| formula | space group | case | method | remark | result |
|---|---|---|---|---|---|
| TaLi5Zn4 | #123 | - | HSE06 | - | theoretical band gap 0.00 eV |
| Au6Cd | #148 | - | HISS | - | DOS within ~0.2 eV of E_F 0.207 states/eV per atom |
| YZnAsO | P4/nmm | - | LDA | - | CBM effective mass 0.26 m0 |
| TlPbSbBr6 | #149 | - | LDA | doubtful: it includes the strain energy of another functional's geometry | formation energy per atom -0.95 eV per atom |
| PbMg5Se4Te2 | #156 | - | PBEsol | - | CBM effective mass 0.85 m0 |
| RuCu4Al5 | C2/m | - | r2SCAN | - | Debye temperature from elastic constants 487.5 K |
| GaAl5P6 | #157 | uniaxial [11-20] strain of +1% | PBEsol | - | a-axis length 6.680 Å; c 6.327 Å; mass per unit volume 2.635 g/cm³; avg. NN distance r_NN 2.366 Å; minimum first-shell distance around Ga 2.362 Å; distance from Ga to its farthest first-shell neighbor 2.369 Å |
| In3Se4 | #166 | under 2 GPa | HSE06+D3(BJ) | - | DOS within ~0.2 eV of E_F 0.145 states/eV per atom |
| Mn3Sn2 | #62 | (001) biaxial strain, ε = -2.25% | r2SCAN | - | magnetic moment 1.80 μB/atom |
| Ba3CrN3 | #63 | - | MACE-MPA-0 (machine-learned potential) | - | G_VRH 19.48 GPa; aggregate Young's modulus Y (VRH) 51.17 GPa; Poisson's ratio (Voigt–Reuss–Hill average) 0.313; v_L (polycrystal) 3.614 km/s; polycrystalline transverse sound velocity 1.885 km/s; Debye temperature from elastic constants 224.5 K |
| Sc3PTe2 | #15 | - | PBEsol | - | formation energy per atom -1.33 eV per atom |
| Sr2HfNbS6 | #123 | - | PBEsol+DMFT | - | theoretical band gap 0.00 eV |
| BaCuPSe4 | #82 | - | r2SCAN0 | - | theoretical band gap 3.18 eV |
| CaSnSb2O8 | #12 | - | PBEsol | doubtful: it relaxed to a cell whose proportions differ from the given one's by over 8% | theoretical lowest direct bandgap 0.737 eV |
| MgScAlHfO6 | R3 | - | r2SCAN | - | Debye temperature from elastic constants 619.1 K |
| Na2BiSbO4 | #5 | - | r2SCAN | - | m_h* (harmonic average over directions) 1.108 m0 |